First-principles data

Within HSE06+D3, ordered Al₀.₂₅In₀.₇₅Br₃ [C2] (under biaxial strain of +2.4% in the (100) plane) is found to have a longest In–neighbour distance in the first coordination sphere of 2.714 Å and a strain along the (100) plane normal of -0.874 %. Within r²SCAN, AsB₃InP₃ [Cm] (under biaxial strain of +0.5% in the (001) plane) is found to have a longest In–neighbour distance in the first coordination sphere of 2.443 Å and a strain along the (001) plane normal of -0.387 %. As₄B₂In₃Sb [Imm2] (uniaxial strain ∥ [100]: -3.6%) was studied in r²SCAN, where its longest In–neighbour distance in the first coordination sphere equals 2.795 Å and its average strain perpendicular to the loading direction equals 1.021 %. Co₃FeIn₄Ti₈ [P1] (at p = 12 GPa) was studied in r²SCAN, where its longest In–neighbour distance in the first coordination sphere equals 3.032 Å and its ΔV/V equals -8.358 %. EuInZn [Imm2] (under biaxial strain of +1.6% in the (001) plane) was studied in GGA-PBEsol, where its longest In–neighbour distance in the first coordination sphere equals 3.443 Å and its strain along the (001) plane normal equals -1.335 %. As₂In₇N₃Sb₂ [P1] (at p = 1 GPa) was studied in r²SCAN (remark: doubtful: a label or description may not fit the structure that was computed), where its longest In–neighbour distance in the first coordination sphere equals 2.760 Å. Within r²SCAN, In₂S₂ScSi [C2/c] (at p = 2 GPa) is found to have a longest In–neighbour distance in the first coordination sphere of 3.113 Å and a ΔV/V of -3.314 %. ordered In₂Se₀.₅S₀.₅ [Amm2] was studied in r²SCAN, where its longest In–neighbour distance in the first coordination sphere equals 3.184 Å.